Calculated properties

compound, system, functional, remark, log10 of the uptake rate on NiSi(010) over that on SiO2 (250 °C), log10 of the uptake rate on NiSi(010) over that on SiO2 (400 °C), log10 of the uptake rate on NiSi(010) over that on SiO2 (550 °C)
"bare NiSi(010), in the setting Pnma, whose b is the shortest axis versus amorphous SiO2 with 4.1 OH per nm²", "initial uptake of MoCl5 with no inhibitor, precursor at 10 Pa", transition-state theory on optB88-vdW//r2SCAN+rVV10 (no better than guessing on published processes), "r2SCAN+rVV10 missed its lab check on sticking probabilities; first steps on ideal surfaces, not a film's selectivity; one patch of a glass that a learned potential made; the slab has a lower form; this approach missed its lab check on selectivity; uptake on NiSi(010) may be too high; uptake on SiO2 may be too low", 0.0, 0.4, 1.0